{"compound": "Ta5Ti3C8", "space_group": "R3m", "method": "mBEEF", "electronic density of states near the Fermi level (within about 0.4 eV) [states/eV per atom]": 0.280}
{"compound": "TaIrRh", "space_group": "No. 194", "system": "neutral Ir antisite on the Ta site (Ir_Ta), 36-atom simulation cell", "method": "r2SCAN+SOC", "electronic density of states near the Fermi level (within about 0.4 eV) [states/eV per atom]": 0.723}
{"compound": "InGa2", "space_group": "Fd-3m", "method": "HSEsol", "remark": "doubtful", "electronic density of states near the Fermi level (within about 0.4 eV) [states/eV per atom]": 0.426}
{"compound": "MoN", "space_group": "P63/mmc", "system": "K substituting for Mo (site 1 of 2), 1 in 16", "method": "GGA-PBEsol", "electronic density of states near the Fermi level (within about 0.4 eV) [states/eV per atom]": 0.381}